First-principles data

Task: estimate the HSE06 result for an isolated sheet of Hf2TiSnS8 (isotropic in-plane strain of +1.6%).
Answer: E_vac − E_CBM 5.52 eV

Q: What does HSE06@PBE give for a sheet of MoO3?
A: The E_vac − E_CBM is 6.34 eV.

Q: What does PBEsol give for an isolated sheet of chromic chloride (isotropic in-plane strain of +3%)?
A: The E_vac − E_CBM is 4.98 eV.

Task: estimate the HSE06@PBE result for an isolated sheet of Sn2S3Se (remark: doubtful).
Answer: E_vac − E_CBM 4.94 eV

Q: What does PBEsol give for an isolated sheet of InScSTe2 (isotropic in-plane strain of -2%) (remark: doubtful)?
A: The E_vac − E_CBM is 4.60 eV.

Task: estimate the PBE result for an isolated sheet of molybdenum(IV) selenide (isotropic in-plane strain of -3%).
Answer: E_vac − E_CBM 3.74 eV

Task: estimate the PBE0@PBE result for an isolated sheet of GeSb2Se2Te2 (remark: doubtful).
Answer: E_vac − E_CBM 4.61 eV

Task: estimate the LDA result for an isolated sheet of tungsten(IV) sulfide.
Answer: E_vac − E_CBM 3.93 eV

Q: What does PBEsol give for an isolated sheet of AsSbSTe2 (remark: doubtful)?
A: The E_vac − E_CBM is 3.93 eV.

Q: What does r2SCAN give for an isolated sheet of copper difluoride (isotropic in-plane strain of +2.4%)?
A: The E_vac − E_CBM is 6.43 eV.

Task: estimate the HSE03 result for an isolated sheet of WMoTe4 (uniaxial strain of +3% parallel to the shortest primitive vector) (remark: doubtful: the k-points may have missed a band edge, or a crossing of bands).
Answer: E_vac − E_CBM 3.82 eV

Q: What does PBEsol give for an isolated sheet of Mo3WS8 (isotropic in-plane strain of +0.8%)?
A: The E_vac − E_CBM is 4.28 eV.

Q: What does PBE give for an isolated sheet of InBiNb2S4Se4?
A: The E_vac − E_CBM is 5.27 eV.

Task: estimate the r2SCAN+rVV10 result for an isolated sheet of Bi5SbTe9 (isotropic in-plane strain of -1%).
Answer: E_vac − E_CBM 4.11 eV

Q: What does LAK give for an isolated sheet of zinc(II) chloride?
A: The E_vac − E_CBM is 2.85 eV.

Q: What does revTPSS give for a sheet of CdSeMoO6 (+0.5% biaxial strain in its plane)?
A: The E_vac − E_CBM is 4.99 eV.

Task: estimate the LDA result for an isolated sheet of PbHgSe2 (isotropic in-plane strain of -1.5%) (remark: doubtful).
Answer: E_vac − E_CBM 5.01 eV

Q: What does PBEsol+SOC give for an isolated sheet of SnSSe?
A: The E_vac − E_CBM is 5.31 eV.

Task: estimate the SCAN result for an isolated sheet of SnSiS2Se2 (isotropic in-plane strain of +2.4%) (remark: doubtful).
Answer: E_vac − E_CBM 5.68 eV

Q: What does r2SCAN give for a sheet of HfZrTiS6?
A: The E_vac − E_CBM is 5.50 eV.

Q: What does LDA give for an isolated sheet of NbWReS6?
A: The E_vac − E_CBM is 4.71 eV.

Q: What does PBEsol give for an isolated sheet of BiSbSeTe2 (remark: doubtful)?
A: The E_vac − E_CBM is 4.45 eV.

Task: estimate the PBEsol+D3(BJ) result for an isolated sheet of dibismuth tritelluride.
Answer: E_vac − E_CBM 4.36 eV

Task: estimate the BLYP result for an isolated sheet of InSbTe3 (remark: doubtful).
Answer: E_vac − E_CBM 4.43 eV